CoCu5 (C2/m, no. 12), in the unit cell of CoNi5
functional: OFR2
magnetic moment: 0.24 μB/atom

Mn3WO8 (P2, no. 3)
functional: r²SCAN
remark: not the ground state
magnetic moment: 0.92 μB/atom

Mn7Ge (Fm-3m, no. 225)
functional: PBEsol+SOC
magnetic moment: 2.85 μB/atom

ScVTa2O8 (P2, no. 3), +3% biaxial (001) strain at constant perpendicular cell length
functional: r²SCAN
magnetic moment: 0.17 μB/atom

YbMn2Sn2 (I4/mmm, no. 139), in the unit cell of YbMn2Ge2
functional: PBEsol
remark: 4f moments left out
magnetic moment: 0.75 μB/atom

WFePt6 (P4/mmm, no. 123)
functional: r²SCAN
magnetic moment: 0.00 μB/atom

PuGa (I4/mmm)
functional: LDA
remark: doubtful: it relaxed to a cell whose proportions differ from the given one's by over 8%
magnetic moment: 2.49 μB/atom

GdNb2Al4 (I4/mmm)
functional: PBEsol+SOC
magnetic moment: 1.03 μB/atom

IrCo4Ni (P3m1)
functional: MS-PBEl
magnetic moment: 1.36 μB/atom

MgMnF6 (R-3), at 10 GPa
functional: TASK
magnetic moment: 0.37 μB/atom

Tm2O2S (P-3m1)
functional: HSE06
magnetic moment: 0.80 μB/atom

YFeI (P-3m1)
functional: vdW-DF2
magnetic moment: 0.36 μB/atom

MgMnSe2 (P-4m2)
functional: PBEsol
magnetic moment: 1.25 μB/atom

RuAg6Pd2 (Immm), on the lattice of RuPd2Pt6
functional: r²SCAN
remark: doubtful
magnetic moment: 0.23 μB/atom

Co2FePtNi2 (P4mm, no. 99)
functional: PBEsol
magnetic moment: 1.29 μB/atom

Co2Ni9As (P4/mmm), -2.4% biaxial strain in the (001) plane, other dimensions held
functional: v2-sregTM
magnetic moment: 0.68 μB/atom